- Ti4GeN2 [Cmcm], interstitial P: DFT-r2SCAN ΔM$_{tot}$ of the cell on adding one P atom 0.00 Bohr magnetons
- HfN$_{2}$Ta [Pbcm], P interstitial defect (P$_{i}$): DFT-r2SCAN ΔM$_{tot}$ of the cell on adding one P atom 0.00 Bohr magnetons